First-principles data

Calculations on tetragonal Ni₂SnU₂ (P4/mbm, no. 127) with DFT-PBEsol yield a N(E) within ~0.4 eV of EF of 1.925 states/eV per atom, a DOS spin polarization near EF of 32.09 % and a maximum spin magnetic moment on a single atom of 0.718 μB.
With DFT-HSE06, we obtain for a neutral As monovacancy (V_As) (site 2 of 2) in trigonal Al₃AsN₂ (P3m1, no. 156) (48-atom cell, from the pure elements) (remark: doubtful: it includes the strain energy of another functional's geometry) a ΔEf of -0.32 eV.
Calculations on a neutral N monovacancy (V_N) in rhombohedral C₃NSc₈ (R3̄m, no. 166) (48-atom cell) with DFT-r2SCAN yield a N(E) within ~0.4 eV of EF of 0.623 states/eV per atom.
Calculations on a (010) slab of monoclinic Ba₃LaO₄ (C2/m, no. 12) (5.7 Å film) with DFT-r2SCAN yield an electron work function of 2.34 eV.
Calculations on cubic Co₁₆Nb₇W (P4̄3m, no. 215) with DFT-r2SCAN yield a mean atomic volume of 12.3 Å³/atom.
Calculations on the (001) surface of GeSiO4 (P-421m) (5.6 Å film) with DFT-r2SCAN yield a specific surface energy of 1.11 J m⁻².
With DFT-HSE06, we obtain for monoclinic Al₂BaNb₂O₁₀Sr (C2, no. 5) a theoretical band-gap energy of 4.72 eV.
Calculations on a B atom occupying a C lattice site (B_C) (next to 1 Mo and 1 W) in monoclinic C₃La₂MoW (Cm, no. 8) (16.7% B) with PBEsol+DMFT yield a maximum PM-phase persistent d-shell moment of 0.096 μB and a max. d-shell μ_inst of 1.742 μB.
Calculations on a Ni atom occupying a Si lattice site (Ni_Si) in tetragonal S₂Si (I4̄2d, no. 122) (1 in 8) with DFT-r2SCAN yield a substitution energy E_sub of 3.09 eV.
Calculations on MgCd2ZnTe3S (Cm) with PET-OMAD-S (machine-learned potential) yield a mean atomic volume of 29.7 Å³/atom.
Calculations on the (11-20) surface of MgPb2S2Se (P3m1) (10.1 Å film) with EV93 yield an ionization potential of 4.20 eV.
Calculations on the (11-20) surface of GaBN2 (P3m1) (4.3 Å film) with DFT-r2SCAN yield a CBM depth below vacuum of 3.51 eV.
With DFT-r2SCAN, we obtain for a (101) slab of tetragonal Rh₅Zn (P4/mmm, no. 123) (13.1 Å film) a specific surface energy of 2.35 J m⁻².
With PET-OMat-S (machine-learned potential), we obtain for hexagonal Al₄C₇PTi₁₂ (P6̄m2, no. 187) (far pair) a pair binding energy (negative = bound) of -0.192 eV.
Calculations on a neutral Rh monovacancy (V_Rh) (site 2 of 3) in tetragonal Ga₃La₂Rh₄Zn (P4̄m2, no. 115) (30-atom cell) with rev-vdW-DF2 yield a N(E) within ~0.4 eV of EF of 0.560 states/eV per atom.
Calculations on a neutral Sn monovacancy (V_Sn) (site 2 of 3) in orthorhombic AuSb₃Sn₄ (Pmn2₁, no. 31) (32-atom cell) with DFT-PBEsol (remark: doubtful: a label or description may not fit the structure that was computed) yield a N(E) within ~0.4 eV of EF of 0.377 states/eV per atom.